Simulation summary

compound; case; method; remark; molecular adsorption energy (negative if bound) [eV]
a-SiO2 with a surface OH coverage of 4.1 per nm²; "HfI4 adsorbed on a full inhibitor layer of acetic acid (bound by AcOH + OH* → C2H3O2* + H2O; 3.4 per nm²), surface cell area 1.45 nm²"; rev-vdW-DF2//r2SCAN+rVV10; "not checked against measurements; one patch of a glass that a learned potential made; the slab has a lower form"; -1.22